At the rev-vdW-DF2 level, an ordered monolayer of the alcohol C4H10O (R-OH → RO* + ½ H2, R = butyl) on bare Rh(111) (4.6 molecules per nm², 2 per cell) (remark: this kind of calculation missed its lab check; such changes were mostly too negative) shows a coating-induced work function change of -1.83 eV. At the r²SCAN+rVV10 on rev-vdW-DF2 geometries level, an ordered monolayer of the thiol C10H5F17S (R-SH → RS* + ½ H2, R = 1H,1H,2H,2H-perfluorodecyl) on bare (110) surface of NiAl (2.89 molecules/nm², 1 per cell) (remark: this kind of calculation missed its lab check; such changes were mostly too negative) shows a coating-induced work function change of -0.13 eV. According to optB88-vdW on rev-vdW-DF2 geometries, an ordered monolayer of the phosphonic acid C2H7O3P (R-PO(OH)2 → RPO3H* + H*, R = ethyl, H* on a surface anion) on bare rutile SnO2(110) (3.11 molecules per nm², 2 per cell) (remark: this kind of calculation missed its lab check; sensitive to the slab's thickness; such changes were mostly too negative; a proton has passed between the heads, so the equation gives their average form) has a ΔΦ (vacuum level shift, no band bending) of -1.56 eV. At the rev-vdW-DF2 level, an ordered monolayer of the amine C10H6F17N (R-NH2 → RNH2*, R = 1H,1H,2H,2H-perfluorodecyl) on bare (111) surface of Cu2O (2.15 molecules/nm², 2 per cell) (remark: this kind of calculation missed its lab check; such changes were mostly too negative; a non-stoichiometric surface may be more stable; includes a rearrangement of the surface) shows a ΔΦ (vacuum level shift, no band bending) of -1.37 eV. At the optB88-vdW on rev-vdW-DF2 geometries level, an ordered monolayer of the carboxylic acid C8H8O2 (R-COOH → RCOO* + ½ H2, R = benzyl) on pristine Mo(110) (4.09 molecules/nm², 2 per cell) (remark: this kind of calculation missed its lab check; such changes were mostly too negative; noisy by about 0.05 eV; a carboxylate has bent over, and binds through its carbon too) shows a coating-induced work function change of -0.65 eV. According to rev-vdW-DF2, an ordered monolayer of the amine C18H39N (R-NH2 → RNH2*, R = octadecyl) on bare CoSi2(111), ending in a Si-Co-Si trilayer (5.47 molecules/nm², 2 per cell) (remark: this kind of calculation missed its lab check; such changes were mostly too negative; not every molecule is bonded to the surface) has a coating-induced work function change of -2.94 eV. According to rev-vdW-DF2, an ordered monolayer of the phosphonic acid C8H19O3P (R-PO(OH)2 → RPO3H* + ½ H2, R = octyl) on bare (110) surface of RuAl (3.99 molecules/nm², 1 per cell) (remark: this kind of calculation missed its lab check; r2SCAN+rVV10's magnetism here may be an artefact; such changes were mostly too negative) has a coating-induced work function change of -1.06 eV. According to r²SCAN+rVV10 on rev-vdW-DF2 geometries, an ordered monolayer of the phosphonic acid C4H11O3P (R-PO(OH)2 → RPO3H* + ½ H2, R = butyl) on pristine Cu(110) (3.72 molecules/nm², 1 per cell) (remark: this kind of calculation missed its lab check; such changes were mostly too negative; a thicker slab binds a little more weakly) has a coating-induced work function change of -0.66 eV. At the rev-vdW-DF2 level, an ordered monolayer of the phosphonic acid C8H19O3P (R-PO(OH)2 → RPO3H* + H*, R = octyl, H* on a surface anion) on bare (10-10) surface of GaN (2.43 molecules/nm², 2 per cell) (remark: this kind of calculation missed its lab check; such changes were mostly too negative; protons moved, so the layer isn't quite the equation's product) shows a ΔΦ (vacuum level shift, no band bending) of 0.72 eV. At the rev-vdW-DF2 level, an ordered monolayer of the carboxylic acid C5H10O2 (R-COOH → RCOO* + ½ H2, R = butyl) on pristine Pt(111) (5 molecules/nm², 1 per cell) (remark: this kind of calculation missed its lab check; such changes were mostly too negative) shows a coating-induced work function change of -2.24 eV. According to rev-vdW-DF2, an ordered monolayer of the amine C18H39N (R-NH2 → RNH2*, R = octadecyl) on bare (100) surface of ZrN (3.82 molecules/nm², 2 per cell) (remark: this kind of calculation missed its lab check; such changes were mostly too negative; its size may be too small, as electrons can leak through the layer) has a coating-induced work function change of -1.15 eV. At the BEEF-vdW on rev-vdW-DF2 geometries level, an ordered monolayer of the sulfonic acid C10H5F17O3S (R-SO3H → RSO3* + ½ H2, R = 1H,1H,2H,2H-perfluorodecyl) on pristine Au(111) (2.75 molecules/nm², 1 per cell) (remark: this kind of calculation missed its lab check; such changes were mostly too negative; without the herringbone reconstruction) shows a coating-induced work function change of 0.90 eV. At the BEEF-vdW on rev-vdW-DF2 geometries level, an ordered monolayer of the carboxylic acid C19H38O2 (R-COOH → RCOO* + H*, R = octadecyl, H* on a surface anion) on bare tetragonal SrTiO3(001), TiO2-ended (4.95 molecules per nm², 3 per cell) (remark: this kind of calculation missed its lab check; such changes were mostly too negative) shows a ΔΦ (vacuum level shift, no band bending) of -0.68 eV. At the rev-vdW-DF2 level, an ordered monolayer of the thiol C6HF5S (R-SH → RS* + ½ H2, R = pentafluorophenyl) on pristine Ta(110) (3.72 molecules/nm², 2 per cell) (remark: this kind of calculation missed its lab check; such changes were mostly too negative; a packing with broken molecules is lower, so the layer may not last) shows a coating-induced work function change of -0.30 eV. According to optB88-vdW on rev-vdW-DF2 geometries, an ordered monolayer of the thiol C11H25NS (R-SH → RS* + H*, R = 11-aminoundecyl, H* on a surface anion) on bare wurtzite ZnO(10-10) (4.47 molecules per nm², 3 per cell) (remark: this kind of calculation missed its lab check; such changes were mostly too negative) has a ΔΦ (vacuum level shift, no band bending) of -1.71 eV. According to r²SCAN+rVV10 on rev-vdW-DF2 geometries, an ordered monolayer of the thiol C7H8S (R-SH → RS* + ½ H2, R = benzyl) on pristine Ag(111) (3.47 molecules/nm², 1 per cell) (remark: this kind of calculation missed its lab check; without the metal adatoms that real thiolates bind; such changes were mostly too negative) has a coating-induced work function change of -0.85 eV. According to optB88-vdW on rev-vdW-DF2 geometries, an ordered monolayer of the thiol C18H38S (R-SH → RS* + ½ H2, R = octadecyl) on bare Co(0001) (3.81 molecules per nm², 1 per cell) (remark: this kind of calculation missed its lab check; such changes were mostly too negative; noisy by about 0.05 eV) has a coating-induced work function change of -1.75 eV. According to r²SCAN+rVV10 on rev-vdW-DF2 geometries, an ordered monolayer of the alkene C8H7F9 (Si-H* + R-CH=CH2 → Si-CH2CH2R*, R = 1H,1H,2H,2H-perfluorohexyl) on Si(111):H (1 H per topmost Si) (3.13 molecules/nm², 2 per cell) (remark: this kind of calculation missed its lab check; such changes were mostly too negative) has a ΔΦ (vacuum level shift, no band bending) of 0.34 eV. At the r²SCAN+rVV10 on rev-vdW-DF2 geometries level, an ordered monolayer of the sulfonic acid C10H5F17O3S (R-SO3H → RSO3* + H*, R = 1H,1H,2H,2H-perfluorodecyl, H* on a surface anion) on bare (100) surface of MgO (3.25 molecules/nm², 2 per cell) (remark: this kind of calculation missed its lab check; such changes were mostly too negative) shows a ΔΦ (vacuum level shift, no band bending) of 1.73 eV. According to rev-vdW-DF2, an ordered monolayer of the alcohol C4H10O (R-OH → RO* + H*, R = butyl, H* on a surface anion) on unpassivated (110) face of rutile-structured GeO2 (4.2 molecules/nm², 3 per cell) (remark: this kind of calculation missed its lab check; sensitive to the slab's thickness; such changes were mostly too negative; protons moved, so the layer isn't quite the equation's product) has a ΔΦ (vacuum level shift, no band bending) of -2.22 eV. At the optB88-vdW on rev-vdW-DF2 geometries level, an ordered monolayer of the phosphonic acid C11H26NO3P (R-PO(OH)2 → RPO3H* + H*, R = 11-aminoundecyl, H* on a surface anion) on bare (10-10) surface of AlN (2.59 molecules/nm², 2 per cell) (remark: this kind of calculation missed its lab check; such changes were mostly too negative; protons moved, so the layer isn't quite the equation's product) shows a ΔΦ (vacuum level shift, no band bending) of 0.85 eV. According to optB88-vdW on rev-vdW-DF2 geometries, an ordered monolayer of the amine C18H39N (R-NH2 → RNH2*, R = octadecyl) on clean alpha-Al2O3 (1-102) (2.74 molecules/nm², 2 per cell) (remark: this kind of calculation missed its lab check; such changes were mostly too negative) has a ΔΦ (vacuum level shift, no band bending) of -1.84 eV. According to optB88-vdW on rev-vdW-DF2 geometries, an ordered monolayer of the alcohol C12H26O (R-OH → RO* + ½ H2, R = dodecyl) on pristine Ir(111) (3.93 molecules/nm², 1 per cell) (remark: this kind of calculation missed its lab check; such changes were mostly too negative; noisy by about 0.05 eV) has a coating-induced work function change of -1.23 eV. At the r²SCAN+rVV10 on rev-vdW-DF2 geometries level, an ordered monolayer of the carboxylic acid C5H10O2 (R-COOH → RCOO* + ½ H2, R = butyl) on bare (100) surface of TiC (4.29 molecules/nm², 2 per cell) (remark: this kind of calculation missed its lab check; such changes were mostly too negative) shows a coating-induced work function change of -0.36 eV.